Computed values

Formula	Symmetry	Case	Method	Remark	Result
(101) surface of α-cristobalite SiO2 with a single-silanol density of 4.9 nm⁻²	-	surface O atom (bonded to H and Si, and to Hf of the adsorbate; level with the adsorbate-free surface's top heavy atom) beside the adsorbed product of the step O-Hf(NEtMe)3* + tBuOH → O-Hf(NEtMe)2(OtBu)* + HNEtMe (earlier: Hf(NEtMe)4 binds at O-H and loses NEtMe as HNEtMe), adsorbed at a surface density of 0.61 × 10¹⁴ per cm²	r2SCAN+rVV10	the product may have lower forms	bonded O–H distance 0.97 angstrom; bonded O–Si distance 1.65 angstrom; substrate–adsorbate bond distance d(O–Hf) 2.53 angstrom
the gas-phase dissociative electron attachment e⁻ + Ge(SH)4 → Ge(SH)3⁻ + SH	-	-	PBE0-D3(BJ)//ωB97X-D3(BJ)	not checked against measurements	thermodynamic threshold (T = 0 K) 0.28 eV
the gas-phase dissociative electron attachment e⁻ + TiCl2(OMe)2 → TiCl(OMe)2 + Cl⁻	-	-	r2SCAN-D4//ωB97X-D3(BJ)	not checked against measurements	thermodynamic threshold (T = 0 K) 0.85 eV
gaseous MoO2Cl	-	10 Pa in a N2 background of 100 Pa	unimolecular rate theory on ωB97M-V//PBE0-D3(BJ)	this method missed its lab check on main-group rates	log10 of an upper bound on the total one-step unimolecular decomposition rate in s⁻¹ at 100 °C -47.8; log10 of an upper bound on the total one-step unimolecular decomposition rate in s⁻¹ at 200 °C -35.1; log10 of an upper bound on the total one-step unimolecular decomposition rate in s⁻¹ at 300 °C -26.8; log10 of an upper bound on the total one-step unimolecular decomposition rate in s⁻¹ at 400 °C -21.0
indium gallium zinc oxide (InGaZnO4)	#10	substitutional lithium impurity at the zinc site neighboring a substitutional nitrogen impurity at the oxygen site, Ga and Zn ordered in rows, charge +3, spin 1/2, on the O site with 2 Ga and 2 Zn at a mean 1.99 Å, about C1 symmetry, nucleus: Ga with 5 O at 1.86 to 2.12 Å, 3.25 Å from the atom with the most spin	r2SCAN on HSE06 geometries	the isotropic part lacks core polarization; in a test radical the isotropic part was over 25% off the all-electron value	A_iso(⁶⁹Ga) 33.1 MHz; axial hyperfine coupling constant b of ⁶⁹Ga (with A∥ = a + 2b) 3.16 MHz
hydroxylated MgO(111), with 13.1 bridging OH per nm²	-	reaction O-H* + MoO2Cl2 → O-MoO2Cl* + HCl (first ligand exchange), 0.91 nm² cell	transition-state theory on rev-vdW-DF2//r2SCAN+rVV10	r2SCAN+rVV10 missed its lab check on barriers	log k (base 10, s⁻¹) referenced to the adsorbed state, T = 100 °C 10.4; log k (base 10, s⁻¹) referenced to the adsorbed state, T = 200 °C 10.9; log k (base 10, s⁻¹) referenced to the adsorbed state, T = 300 °C 11.1; log k (base 10, s⁻¹) referenced to the adsorbed state, T = 400 °C 11.3
gas-phase ion-pair formation e⁻ + BMe(OH)2 → BMe(OH)⁺ + OH⁻ + e⁻	-	-	B2GP-PLYP-D3(BJ)//ωB97X-D3(BJ)	not checked against measurements	thermodynamic threshold (T = 0 K) 10.66 eV
gas-phase reaction SiH3OH → SiHOH + H2	-	-	ωB97M-V//PBE0-D3(BJ)	this method missed its lab check on main-group barriers	single-step activation enthalpy at 298 K 267.4 kJ mol⁻¹